Simulation summary

| compound | system | theory | remark | log10 of the surface reaction rate constant relative to the adsorbed state, k in s⁻¹, T = 250 °C |
|---|---|---|---|---|
| Si(100)-(2×1), with one Cl on each dimer atom | reaction Cl* + Si2H6 → SiH3* + SiH3Cl, 1.18 nm² cell, gas at 10 Pa | transition-state theory on ωB97M-V//r2SCAN+rVV10 | r2SCAN+rVV10 missed its lab check on sticking probabilities; a higher saddle may lie on the way; a lower, reacted state exists; the saddle covers only part of the step; with estimated vibrations | -11.6 |
| Cu (111), bare | reaction Hf(NEtMe)4 → Hf(NEtMe)3* + NEtMe* (Hf(NEtMe)4 = tetrakis(ethylmethylamido)hafnium) at a full inhibitor layer of 3-hexyne (bound by hexyne → C6H9* + ½ H2; 2.7 per nm²), supercell area 1.48 nm², p_gas = 10 Pa | transition-state theory on optB88-vdW//r2SCAN+rVV10 | not checked against measurements; an unconfirmed saddle; with estimated vibrations | -14.0 |
| a-Si3N4 with an areal density of 4.3 per nm² for NH2 and 4.3 per nm² for NH | reaction N-H* + HfCp(NMe2)3 → N-Hf(C5H5)(NMe2)2* + HNMe2 (HfCp(NMe2)3 = (cyclopentadienyl)tris(dimethylamido)hafnium) at a full inhibitor layer of butyltrihydroxysilane (bound by Si(nBu)(OH)3 + NH2* → SiC4H11O3* + NH3; 3.4 per nm²), less one molecule per cell,, supercell area 1.16 nm², p_gas = 10 Pa | transition-state theory on rev-vdW-DF2//r2SCAN+rVV10 | not checked against measurements; an unconfirmed saddle; its edge-sharing tetrahedra may be unusually reactive; one patch of a glass that a learned potential made; the reference layer relaxed to a lower form; the slab has a lower form; with estimated vibrations | -11.9 |
| bare C54 TiSi2(001) surface | reaction [C5H7O2]* + Hf(NMe2)4 → NMe2* + [C5H7O2]Hf(NMe2)3* (Hf(NMe2)4 = tetrakis(dimethylamido)hafnium) at a full inhibitor layer of acetylacetone (enol) (bound by Hacac → C5H7O2* + H*; 2.6 per nm²), supercell area 1.57 nm², p_gas = 10 Pa | transition-state theory on rev-vdW-DF2//r2SCAN+rVV10 | not checked against measurements; from a constrained structure, not a true saddle; the slab has a lower form; with estimated vibrations | -11.6 |